First-principles data

Ruddlesden–Popper Al₂Nd₂SrO₇; r2SCAN shifted to the HSE06 gap (remark: 4f levels left out); direct absorption onset at α = 1 μm⁻¹: 6.11 eV; calculated absorption edge offset above Eg: 1.38 eV; direct absorption onset at α = 10 μm⁻¹: 6.80 eV; absorption coefficient at 589 nm from direct transitions: 0.00 per μm; ideal solar conversion efficiency of a 0.5 micron thick PV cell without phonon-assisted absorption: 0.0 %
Tl₂CsClF₂ (space group P2₁/m); r2SCAN+rVV10 shifted to the HSE06 gap; direct absorption onset at α = 1 μm⁻¹: 4.42 eV; calculated absorption edge offset above Eg: 0.37 eV; direct absorption onset at α = 10 μm⁻¹: 4.49 eV; absorption coefficient at 589 nm from direct transitions: 0.00 per μm; ideal solar conversion efficiency of a 0.5 micron thick PV cell without phonon-assisted absorption: 0.0 %
PbK₂RbCl₅ (space group Immm); r2SCAN+rVV10 shifted to the HSE06 gap; direct absorption onset at α = 1 μm⁻¹: 4.07 eV; calculated absorption edge offset above Eg: 0.09 eV; direct absorption onset at α = 10 μm⁻¹: 4.07 eV; absorption coefficient at 589 nm from direct transitions: 0.00 per μm; ideal solar conversion efficiency of a 0.5 micron thick PV cell without phonon-assisted absorption: 0.0 %
CaSO4 (space group I41/amd); r2SCAN shifted to the HSE06 gap; direct absorption onset at α = 1 μm⁻¹: 8.71 eV; calculated absorption edge offset above Eg: 0.68 eV; direct absorption onset at α = 10 μm⁻¹: 8.94 eV; absorption coefficient at 589 nm from direct transitions: 0.00 per μm; ideal solar conversion efficiency of a 0.5 micron thick PV cell without phonon-assisted absorption: 0.0 %
CeMgInBr6 (space group P-31c); r2SCAN+U shifted to the HSE06 gap; direct absorption onset at α = 1 μm⁻¹: 4.23 eV; calculated absorption edge offset above Eg: 0.39 eV; direct absorption onset at α = 10 μm⁻¹: 5.58 eV; absorption coefficient at 589 nm from direct transitions: 0.00 per μm; ideal solar conversion efficiency of a 0.5 micron thick PV cell without phonon-assisted absorption: 0.0 %
WGaBiO₆ (space group P3̄1c); r2SCAN shifted to the HSE06 gap; direct absorption onset at α = 1 μm⁻¹: 3.38 eV; calculated absorption edge offset above Eg: 0.81 eV; direct absorption onset at α = 10 μm⁻¹: 3.62 eV; absorption coefficient at 589 nm from direct transitions: 0.00 per μm; ideal solar conversion efficiency of a 0.5 micron thick PV cell without phonon-assisted absorption: 2.0 %
Ca2LaTaN4 (space group Pmn21); r2SCAN shifted to the HSE06 gap; direct absorption onset at α = 1 μm⁻¹: 3.52 eV; calculated absorption edge offset above Eg: 0.32 eV; direct absorption onset at α = 10 μm⁻¹: 3.87 eV; absorption coefficient at 589 nm from direct transitions: 0.00 per μm; ideal solar conversion efficiency of a 0.5 micron thick PV cell without phonon-assisted absorption: 1.2 %
C₄H₁₄N₁₂O₂ (space group P2₁/c); r2SCAN+rVV10 shifted to the HSE06 gap; direct absorption onset at α = 1 μm⁻¹: 3.92 eV; calculated absorption edge offset above Eg: 0.10 eV; direct absorption onset at α = 10 μm⁻¹: 3.92 eV; absorption coefficient at 589 nm from direct transitions: 0.00 per μm; ideal solar conversion efficiency of a 0.5 micron thick PV cell without phonon-assisted absorption: 0.1 %
K5PaO5 (space group C2/m); r2SCAN shifted to the HSE06 gap; direct absorption onset at α = 1 μm⁻¹: 4.19 eV; calculated absorption edge offset above Eg: 0.62 eV; direct absorption onset at α = 10 μm⁻¹: 5.35 eV; absorption coefficient at 589 nm from direct transitions: 0.00 per μm; ideal solar conversion efficiency of a 0.5 micron thick PV cell without phonon-assisted absorption: 0.1 %
PaO₅As (space group C2/c); r2SCAN shifted to the HSE06 gap + spin-orbit coupling; direct absorption onset at α = 1 μm⁻¹: 5.20 eV; calculated absorption edge offset above Eg: 0.45 eV; direct absorption onset at α = 10 μm⁻¹: 5.85 eV; absorption coefficient at 589 nm from direct transitions: 0.00 per μm; ideal solar conversion efficiency of a 0.5 micron thick PV cell without phonon-assisted absorption: 0.0 %
AlMgLa₃SrO₈ (space group Amm2); r2SCAN shifted to the HSE06 gap; direct absorption onset at α = 1 μm⁻¹: 5.16 eV; calculated absorption edge offset above Eg: 0.99 eV; direct absorption onset at α = 10 μm⁻¹: 6.09 eV; absorption coefficient at 589 nm from direct transitions: 0.00 per μm; ideal solar conversion efficiency of a 0.5 micron thick PV cell without phonon-assisted absorption: 0.0 %
LaBaCsCl₆ (space group P3̄1c); r2SCAN+rVV10 shifted to the HSE06 gap; direct absorption onset at α = 1 μm⁻¹: 6.82 eV; calculated absorption edge offset above Eg: 0.05 eV; direct absorption onset at α = 10 μm⁻¹: 6.86 eV; absorption coefficient at 589 nm from direct transitions: 0.00 per μm; ideal solar conversion efficiency of a 0.5 micron thick PV cell without phonon-assisted absorption: 0.0 %
BaMgHgCl6 (space group P312); r2SCAN+rVV10 shifted to the HSE06 gap; direct absorption onset at α = 1 μm⁻¹: 4.55 eV; calculated absorption edge offset above Eg: 0.31 eV; direct absorption onset at α = 10 μm⁻¹: 5.14 eV; absorption coefficient at 589 nm from direct transitions: 0.00 per μm; ideal solar conversion efficiency of a 0.5 micron thick PV cell without phonon-assisted absorption: 0.0 %
Ca(AsF6)2 (space group I-42d); r2SCAN shifted to the HSE06 gap; direct absorption onset at α = 1 μm⁻¹: 8.65 eV; calculated absorption edge offset above Eg: 0.42 eV; direct absorption onset at α = 10 μm⁻¹: 9.06 eV; absorption coefficient at 589 nm from direct transitions: 0.00 per μm; ideal solar conversion efficiency of a 0.5 micron thick PV cell without phonon-assisted absorption: 0.0 %
Na2PtO3 (space group Fddd); r2SCAN shifted to the HSE06 gap; direct absorption onset at α = 1 μm⁻¹: 3.37 eV; calculated absorption edge offset above Eg: 0.09 eV; direct absorption onset at α = 10 μm⁻¹: 3.60 eV; absorption coefficient at 589 nm from direct transitions: 0.00 per μm; ideal solar conversion efficiency of a 0.5 micron thick PV cell without phonon-assisted absorption: 1.8 %
GeOSe (space group C2); r2SCAN+rVV10 shifted to the HSE06 gap; direct absorption onset at α = 1 μm⁻¹: 3.14 eV; calculated absorption edge offset above Eg: 0.52 eV; direct absorption onset at α = 10 μm⁻¹: 3.77 eV; absorption coefficient at 589 nm from direct transitions: 0.00 per μm; ideal solar conversion efficiency of a 0.5 micron thick PV cell without phonon-assisted absorption: 3.0 %
Cr₂PbSrO₈ (space group P3̄m1); r2SCAN shifted to the HSE06 gap; direct absorption onset at α = 1 μm⁻¹: 3.68 eV; calculated absorption edge offset above Eg: 0.21 eV; direct absorption onset at α = 10 μm⁻¹: 3.68 eV; absorption coefficient at 589 nm from direct transitions: 0.00 per μm; ideal solar conversion efficiency of a 0.5 micron thick PV cell without phonon-assisted absorption: 0.6 %
Na₄P₂Se₆ (space group Cmce); r2SCAN+rVV10 shifted to the HSE06 gap; direct absorption onset at α = 1 μm⁻¹: 3.11 eV; calculated absorption edge offset above Eg: 0.20 eV; direct absorption onset at α = 10 μm⁻¹: 3.47 eV; absorption coefficient at 589 nm from direct transitions: 0.00 per μm; ideal solar conversion efficiency of a 0.5 micron thick PV cell without phonon-assisted absorption: 3.5 %
InTmLa₂O₆ (space group P2₁/c); r2SCAN shifted to the HSE06 gap (remark: 4f levels left out); direct absorption onset at α = 1 μm⁻¹: 5.98 eV; calculated absorption edge offset above Eg: 0.33 eV; direct absorption onset at α = 10 μm⁻¹: 6.24 eV; absorption coefficient at 589 nm from direct transitions: 0.00 per μm; ideal solar conversion efficiency of a 0.5 micron thick PV cell without phonon-assisted absorption: 0.0 %
CeNaCsO₃ (space group P2₁/m); r2SCAN shifted to the HSE06 gap; direct absorption onset at α = 1 μm⁻¹: 4.38 eV; calculated absorption edge offset above Eg: 0.20 eV; direct absorption onset at α = 10 μm⁻¹: 4.62 eV; absorption coefficient at 589 nm from direct transitions: 0.00 per μm; ideal solar conversion efficiency of a 0.5 micron thick PV cell without phonon-assisted absorption: 0.0 %
BiMgO₅As (space group P1̄); r2SCAN shifted to the HSE06 gap; direct absorption onset at α = 1 μm⁻¹: 5.13 eV; calculated absorption edge offset above Eg: 0.28 eV; direct absorption onset at α = 10 μm⁻¹: 5.50 eV; absorption coefficient at 589 nm from direct transitions: 0.00 per μm; ideal solar conversion efficiency of a 0.5 micron thick PV cell without phonon-assisted absorption: 0.0 %
Cs₃TlSe₂O₈ (space group P3̄m1); r2SCAN shifted to the HSE06 gap; direct absorption onset at α = 1 μm⁻¹: 5.90 eV; calculated absorption edge offset above Eg: 0.88 eV; direct absorption onset at α = 10 μm⁻¹: 5.98 eV; absorption coefficient at 589 nm from direct transitions: 0.00 per μm; ideal solar conversion efficiency of a 0.5 micron thick PV cell without phonon-assisted absorption: 0.0 %
SrZrO3 (space group Pnma); r2SCAN shifted to the HSE06 gap; direct absorption onset at α = 1 μm⁻¹: 5.49 eV; calculated absorption edge offset above Eg: 0.18 eV; direct absorption onset at α = 10 μm⁻¹: 5.78 eV; absorption coefficient at 589 nm from direct transitions: 0.00 per μm; ideal solar conversion efficiency of a 0.5 micron thick PV cell without phonon-assisted absorption: 0.0 %
CsRb(BH4)2 (space group P-3m1); r2SCAN shifted to the HSE06 gap; direct absorption onset at α = 1 μm⁻¹: 7.54 eV; calculated absorption edge offset above Eg: 0.07 eV; direct absorption onset at α = 10 μm⁻¹: 7.68 eV; absorption coefficient at 589 nm from direct transitions: 0.00 per μm; ideal solar conversion efficiency of a 0.5 micron thick PV cell without phonon-assisted absorption: 0.0 %